1. HfZrO₄ [Pc, No. 7], Y_Zr–N_O pair, polar orthorhombic phase, Hf and Zr in alternate (001) planes, charge +3, at a 3-fold site of O, C1 symmetry, local vibrational mode: the 2nd highest of 2, mainly a stretch of O-N: DFT-r2SCAN fraction of the mode's kinetic energy localized on the defect's N atom 0.62, squared amplitude of the normalised mass-weighted eigenvector on one O atom at a distance of 1.36 Å from the defect N 0.29, squared amplitude of the normalised mass-weighted eigenvector on one O atom at a distance of 1.34 Å from the defect N 0.07
2. 4H-SiC [P6₃mc, No. 186], Mg_Si–C_Si pair, 4H polytype, charge +1, Cs symmetry, local vibrational mode: the highest of 4, mainly a stretch of C-C: DFT-r2SCAN (remark: the ground state's spin is unsure) fraction of the mode's kinetic energy localized on the defect's C atom 0.54, fractional contribution to the mode kinetic energy from one C neighbor 1.43 Å from the defect's C 0.42, angle between the c axis and the displacement of the defect C atom 9 degrees
3. cubic InP [F4̄3m, No. 216], P_In–P_In pair, charge 0, C1 symmetry, local vibrational mode: the 9th highest of 15 found about its light atoms, mostly of atoms other than the defect's P and P, in a phonon gap: DFT-r2SCAN (remark: further local modes may be missing) fractional contribution to the mode kinetic energy from one P neighbor 2.19 Å from the defect's P 0.57, fractional contribution to the mode kinetic energy from one P neighbor 2.29 Å from the defect's P 0.09, fractional contribution to the mode kinetic energy from an In atom in the neighbourhood of the defect 0.07, fractional contribution to the mode kinetic energy from one P neighbor 2.22 Å from the defect's P 0.06, share of the mode's kinetic energy on the defect's P with the shorter distance to its nearest P 0.04
4. hexagonal GaN, Beᵢ–B_Ga pair, charge +2, Cs symmetry, local vibrational mode: the highest of 13, mainly a stretch of N-B: DFT-r2SCAN fraction of the mode's kinetic energy localized on the defect's B atom 0.67, squared amplitude of the normalised mass-weighted eigenvector on one N atom at a distance of 1.46 Å from the defect B 0.23, fraction of the mode's kinetic energy localized on the defect's Be atom 0.07, angle between the c axis and the displacement of the defect B atom 5 degrees
5. cubic Y2O3 [Ia-3], N on O's site next to a vacancy of Y, charge +4, C1 symmetry, local vibrational mode: the 3rd highest of 6, mostly of atoms other than the defect's N: DFT-r2SCAN squared amplitude of the normalised mass-weighted eigenvector on one O atom at a distance of 1.27 Å from the defect N 0.36, squared amplitude of the normalised mass-weighted eigenvector on one O atom at a distance of 1.26 Å from the defect N 0.34, squared amplitude of the normalised mass-weighted eigenvector on one O atom at a distance of 1.24 Å from the defect N 0.29
6. 2H-WSe2 [P63/mmc], Nb on W's site next to interstitial H, 2H polytype, at the measured lattice, charge 0, C2v symmetry, local vibrational mode: the highest of 4: DFT-r2SCAN fraction of the mode's kinetic energy localized on the defect's H atom 1, angle between the c axis and the displacement of the defect H atom 90 degrees
7. alpha-quartz GeO₂, Hᵢ–V_Ge pair, charge -3, C1 symmetry, local vibrational mode: the 2nd highest of 3, a bend or wag of H across its bond to O: DFT-r2SCAN fraction of the mode's kinetic energy localized on the defect's H atom 0.96, squared amplitude of the normalised mass-weighted eigenvector on one O atom at a distance of 1.05 Å from the defect H 0.03, angle between the c axis and the displacement of the defect H atom 85 degrees
8. diamond-cubic Ge [Fd3̄m, No. 227], S_Ge–As_Ge pair, at the measured lattice, charge +1, C3v symmetry, local vibrational mode: the only one, 2-fold degenerate: DFT-r2SCAN fraction of the mode's kinetic energy localized on the defect's S atom 0.65, kinetic energy fraction of the mode localised on the largest contributor of the 3 Ge neighbours at 2.38 Å from the defect S 0.07, 2nd highest kinetic energy distribution (KED) fraction among the 3 germanium atoms 2.38 Å from the defect's sulfur 0.07, kinetic energy fraction of the mode localised on the 3rd largest contributor of the 3 Ge neighbours at 2.38 Å from the defect S 0.07
9. monoclinic ZrO₂ [P2₁/c, No. 14], point defect Be_Zr, charge -2, C1 symmetry, local vibrational mode: the 2nd highest of 2: DFT-r2SCAN (remark: may lie within the host's longitudinal optical band) fraction of the mode's kinetic energy localized on the defect's Be atom 0.44, squared amplitude of the normalised mass-weighted eigenvector on one O atom at a distance of 1.55 Å from the defect Be 0.35, squared amplitude of the normalised mass-weighted eigenvector on one O atom at a distance of 1.53 Å from the defect Be 0.09, squared amplitude of the normalised mass-weighted eigenvector on one O atom at a distance of 1.58 Å from the defect Be 0.02
10. 2H-MoS2 [P63/mmc], N on S's site next to W on Mo's site, 2H polytype, at the measured lattice, charge 0, Cs symmetry, local vibrational mode: the highest of 3: DFT-r2SCAN fraction of the mode's kinetic energy localized on the defect's N atom 0.91, fractional contribution to the mode kinetic energy from a W neighbour 1.99 Å away from the N of the defect 0.02, angle between the c axis and the displacement of the defect N atom 31 degrees
11. hexagonal La2O3 [P-3m1], Al on La's site next to Hf on La's site, charge +1, C1 but nearly Cs symmetry, local vibrational mode: the 5th highest of 5: DFT-r2SCAN (remark: may lie within the host's longitudinal optical band) fractional contribution of a nearby oxygen atom to the kinetic energy of the mode (greater of 2 such contributions) 0.23, mode kinetic energy fraction on the smaller contributor of 2 nearby O atoms 0.15, fraction of the mode's kinetic energy localized on the defect's Al atom 0.14, kinetic energy distribution (KED) fraction for the most strongly contributing of 3 O atoms located 1.81 Å from the defect Al 0.10, fractional contribution to the mode's kinetic energy from the 2nd largest contributor of 3 oxygen atoms 1.81 Å from the defect's aluminum 0.06, kinetic energy distribution (KED) fraction for the 3rd most contributing of 3 O atoms located 1.81 Å from the defect Al 0.06
12. zinc-blende GaAs [F4̄3m, No. 216], V_Ga–B_Ga pair, charge -1, Cs symmetry, local vibrational mode: the highest of 3, mainly a stretch of As-B: DFT-r2SCAN fraction of the mode's kinetic energy localized on the defect's B atom 0.94, squared amplitude of the normalised mass-weighted eigenvector on one As atom at a distance of 2.14 Å from the defect B 0.04, displacement angle θ relative to ⟨111⟩ (defect B) 14 degrees
13. wurtzite ZnO [P6₃mc, No. 186], Al_Zn–Ag_Zn pair, charge 0, C1 symmetry, local vibrational mode: the 8th highest of 8, in a phonon gap: DFT-r2SCAN squared amplitude of the normalised mass-weighted eigenvector on one O atom at a distance of 1.75 Å from the defect Al 0.31, fraction of the mode's kinetic energy localized on the defect's Al atom 0.16, fractional contribution to the mode kinetic energy from a Zn atom in the neighbourhood of the defect 0.12, fraction of the mode's kinetic energy on an O atom 1.79 Å from the defect's Al (larger fraction of 2 such atoms) 0.07, fraction of the mode's kinetic energy on an O atom 1.79 Å from the defect's Al (smaller fraction of 2 such atoms) 0.02, fractional contribution to the mode kinetic energy from an Ag atom in the neighbourhood of the defect 0.02
14. α-Al2O3 [R-3c], C on Al's site next to La on Al's site, charge +2, C1 symmetry, local vibrational mode: the 3rd highest of 3, mostly of atoms other than the defect's C: DFT-r2SCAN fraction of the mode's kinetic energy on an O atom 1.29 Å from the defect's C (larger fraction of 2 such atoms) 0.34, squared amplitude of the normalised mass-weighted eigenvector on one O atom at a distance of 1.30 Å from the defect C 0.33, fraction of the mode's kinetic energy on an O atom 1.29 Å from the defect's C (smaller fraction of 2 such atoms) 0.32